Task: estimate the PBEsol result for orthorhombic TaNbCo (space group Fmmm).
Answer: bulk modulus K 228 GPa

Q: What does r2SCAN give for monoclinic CsCdInP₂ (space group C2/m)?
A: The unit-cell parameter a is 14.04 angstrom, the unit-cell parameter b is 4.352 angstrom and the lattice constant c is 10.28 angstrom.

Q: What does PBEsol give for Fr2TlAlF6 (space group Fm-3m)?
A: The hole effective mass (harmonic mean over directions) is 3.633 m0, the Voigt–Reuss–Hill shear modulus is 15.66 GPa, the Hill Young's modulus E_H is 41.69 GPa, the single-crystal elastic constant C11 is 67.79 GPa and the single-crystal elastic constant C12 is 27.72 GPa.

Q: What does MS1 give for chalcopyrite CdSnP₂?
A: The cell volume per atom is 25.8 A^3/atom.

Q: What does B3LYP give for tetragonal GaB₄As₄Sb (space group I-4)?
A: The calculated E_g is 2.16 eV.

Task: estimate the HSE06 result for the D019 Ti₃In (10-10) surface (space group P6₃/mmc) (10.1-Å-thick slab).
Answer: electron work function 4.22 eV

Q: What does r2SCAN give for orthorhombic Fr₂Ni₃Te₄ (space group Fmmm)?
A: The unit-cell parameter a is 6.701 angstrom, the unit-cell parameter b is 11.51 angstrom, the lattice constant c is 15.44 angstrom, the mass per unit volume is 6.315 g/cm3, the average nearest-neighbor distance is 2.819 angstrom and the shortest nearest-neighbor distance is 2.509 angstrom.

Q: What does PBEsol give for orthorhombic BaZnSn (space group Cmc2₁)?
A: The unit-cell parameter a is 4.644 angstrom, the unit-cell parameter b is 8.057 angstrom, the lattice constant c is 9.753 angstrom, the mass per unit volume is 5.850 g/cm3, the average nearest-neighbor distance is 2.994 angstrom and the avg. distance from Ba to its 14 NNs is 3.771 angstrom.

Q: What does HSE06 give for the orthorhombic HfTa₂C₂ (010) surface (space group Immm) (8.6-Å-thick slab)?
A: The calculated E_g is 0.00 eV.

Task: estimate the PBEsol result for a (001) surface slab of CaSn₂Te₃ (thickness ≈ 13 Å, indexed as {110} in the underlying cubic cell, Se substituted for the outermost Te).
Answer: average nearest-neighbor distance 2.934 angstrom, thickness between the outermost atoms 10.71 angstrom and distance from a substituent to the closest unsubstituted atom of the slab 2.782 angstrom

Q: What does PBEsol give for Sr2LaFeO6 (space group Fm-3m) (remark: not the ground state; doubtful)?
A: The hole effective mass (harmonic mean over directions) is 1.771 m0.

Task: estimate the r2SCAN result for the cubic TiMn₂Al (110) surface (space group Fm-3m) (10.4-Å-thick slab) (remark: doubtful).
Answer: D(E) averaged from about 0.2 eV below to about 0.2 eV above E_F 0.591 states/eV per atom, spin polarisation near the Fermi level -19.43 % and maximum local spin moment 3.521 μB

Task: estimate the PBEsol result for P substituting for S (site 1 of 2) in YCuS2 (space group P212121) (1 in 16).
Answer: ΔE_sub 2.16 eV

Q: What does HSEsol+SOC give for Sc substituting for Y in Y2Co3Ge (space group R-3m) (1 in 8)?
A: The D(E) averaged from about 0.4 eV below to about 0.4 eV above E_F is 0.469 states/eV per atom.

Q: What does PBEsol give for Ga3Al2P4Sb (space group R3m)?
A: The E_f is -0.37 eV per atom.

Task: estimate the PBEsol result for tetragonal ScZr₂Zn₅ (space group I4/mmm).
Answer: cell volume per atom 16.6 A^3/atom